Crystal  Symmetry  Case  Method  Result
Sc2InAlN4  Cmmm  neutral Al-on-In antisite, 48-atom cell  DFT (r2SCAN)  mean outward shift of the defect site's first shell of neighbours -0.164 Å; largest shift of a host atom 0.219 Å
AlIn6P3As4  Cm  neutral point defect V_P (site 2 of 3), 42-site supercell  DFT (r2SCAN)  mean outward shift of the defect site's first shell of neighbours 0.246 Å; largest shift of a host atom 0.307 Å
MgLaPd  P-62m  neutral Mg-on-La antisite, 27-atom cell  DFT (r2SCAN)  mean outward shift of the defect site's first shell of neighbours -0.071 Å; largest shift of a host atom 0.204 Å
Ti5Ba2O9  P4/mmm  neutral point defect V_O (site 3 of 4), 32-site supercell  DFT (r2SCAN)  mean outward shift of the defect site's first shell of neighbours 0.176 Å; largest shift of a host atom 0.188 Å
CuRhMg2Ba4  P-6m2  neutral point defect Rh_Mg (next to 3 Rh), 32-site supercell  DFT (r2SCAN)  mean outward shift of the defect site's first shell of neighbours -0.033 Å; largest shift of a host atom 0.188 Å
VTi3Hf2N6  Pm  neutral point defect Hf_Ti (site 2 of 3), 24-site supercell  DFT (r2SCAN)  mean outward shift of the defect site's first shell of neighbours 0.026 Å; largest shift of a host atom 0.057 Å
PdMg4Ba  Pmma  neutral point defect Mg_Pd, 24-site supercell  DFT (r2SCAN)  mean outward shift of the defect site's first shell of neighbours 0.149 Å; largest shift of a host atom 0.207 Å
Cs2GeAs2  Ibam  neutral Ge-on-As antisite, 30-atom cell  DFT (r2SCAN)  mean outward shift of the defect site's first shell of neighbours -0.008 Å; largest shift of a host atom 0.091 Å
PtAg3F7  Cm  neutral point defect V_Ag (3-fold site), 33-site supercell  DFT (PBEsol)  mean outward shift of the defect site's first shell of neighbours -0.044 Å; largest shift of a host atom 0.230 Å
Mn3FeNi12  Cmmm  neutral Mn vacancy (site 1 of 2), 32-atom cell  DFT (r2SCAN)  mean outward shift of the defect site's first shell of neighbours -0.048 Å; largest shift of a host atom 0.054 Å
InSbCl6  P312  neutral point defect V_Cl, 24-site supercell  r2SCAN+D3(BJ)  mean outward shift of the defect site's first shell of neighbours -0.163 Å; largest shift of a host atom 0.352 Å
ErPd2In  Fm-3m  neutral In-on-Er antisite, 32-atom cell  DFT (PBEsol)  mean outward shift of the defect site's first shell of neighbours -0.129 Å; largest shift of a host atom 0.129 Å
ZnRhSb  F-43m  neutral point defect V_Sb, 24-site supercell  DFT (r2SCAN)  mean outward shift of the defect site's first shell of neighbours 0.041 Å; largest shift of a host atom 0.089 Å
Cu6ScO8  Fm-3m  neutral point defect V_Sc, 60-site supercell  DFT (r2SCAN)  mean outward shift of the defect site's first shell of neighbours 0.065 Å; largest shift of a host atom 0.065 Å
Co2GaGe  Fm-3m  neutral Ge-on-Co antisite, 32-atom cell  DFT (r2SCAN)  mean outward shift of the defect site's first shell of neighbours 0.120 Å; largest shift of a host atom 0.139 Å
ordered InP0.125As0.75Sb0.125  Pmm2  neutral point defect V_In (next to 2 As, 1 P and 1 Sb), 32-site supercell  DFT (r2SCAN)  mean outward shift of the defect site's first shell of neighbours -0.650 Å; largest shift of a host atom 2.355 Å
InCu4Ag  F-43m  neutral point defect Cu_Ag, 24-site supercell  DFT (r2SCAN)  mean outward shift of the defect site's first shell of neighbours -0.028 Å; largest shift of a host atom 0.047 Å
Al2InSc5  I4/mcm  neutral point defect In_Sc (12-fold site), 32-site supercell  DFT (r2SCAN)  mean outward shift of the defect site's first shell of neighbours 0.005 Å; largest shift of a host atom 0.126 Å
Ga2BaGe2  Cmcm  neutral point defect V_Ba, 30-site supercell  DFT (r2SCAN)  mean outward shift of the defect site's first shell of neighbours -0.028 Å; largest shift of a host atom 0.086 Å
Ag2SnAsSe4  P1  neutral Ag vacancy (site 1 of 2), 32-atom cell  DFT (r2SCAN)  mean outward shift of the defect site's first shell of neighbours 0.021 Å; largest shift of a host atom 0.606 Å
InNb6S8  P3  neutral point defect In_S (site 4 of 4), 30-site supercell  DFT (r2SCAN)  mean outward shift of the defect site's first shell of neighbours 0.070 Å
Ga2Al3PAs4  Imm2  neutral Ga vacancy (next to 4 As), 30-atom cell  DFT (r2SCAN)  mean outward shift of the defect site's first shell of neighbours -0.095 Å; largest shift of a host atom 0.098 Å
Ti2Hf2C3N  R-3m  neutral point defect V_N, 32-site supercell  DFT (r2SCAN)  mean outward shift of the defect site's first shell of neighbours 0.083 Å; largest shift of a host atom 0.087 Å
TaBiO4  Pnc2  neutral point defect Bi_Ta, 24-site supercell  DFT (r2SCAN)  mean outward shift of the defect site's first shell of neighbours 0.136 Å; largest shift of a host atom 0.164 Å
ordered Hf0.5Ti0.5CuGe2  P4mm  neutral point defect Cu_Ti, 32-site supercell  DFT (r2SCAN)  mean outward shift of the defect site's first shell of neighbours -0.001 Å; largest shift of a host atom 0.044 Å
Al2Cu3CoHf2  P3m1  neutral point defect V_Hf (8-fold site), 32-site supercell  DFT (r2SCAN)  mean outward shift of the defect site's first shell of neighbours -0.024 Å; largest shift of a host atom 0.082 Å
Cu3K2RbAs2  R-3m  neutral point defect V_K, 32-site supercell  DFT (r2SCAN)  mean outward shift of the defect site's first shell of neighbours -0.075 Å; largest shift of a host atom 0.408 Å
WSc6Sb2  P31m  neutral point defect Sb_Sc (12-fold site), 27-site supercell  DFT (r2SCAN)  mean outward shift of the defect site's first shell of neighbours 0.001 Å; largest shift of a host atom 0.167 Å
ordered Sn0.5Ge0.5  R3m  neutral point defect V_Sn (site 4 of 7), 42-site supercell  DFT (r2SCAN)  mean outward shift of the defect site's first shell of neighbours -0.542 Å; largest shift of a host atom 0.616 Å
CuIn2AsTe2  I-4m2  neutral As vacancy, 30-atom cell  DFT (r2SCAN)  mean outward shift of the defect site's first shell of neighbours -0.375 Å; largest shift of a host atom 0.376 Å
ordered Ta0.5Nb2.5VC2  Pm  neutral point defect v_V (site 1 of 2), 24-site supercell  DFT (r2SCAN)  mean outward shift of the defect site's first shell of neighbours 0.092 Å; largest shift of a host atom 0.131 Å
ordered LaHf0.5Zr0.5Pt  C2/c  neutral point defect Pt_Hf, 24-site supercell  DFT (r2SCAN)  mean outward shift of the defect site's first shell of neighbours 0.239 Å; largest shift of a host atom 0.345 Å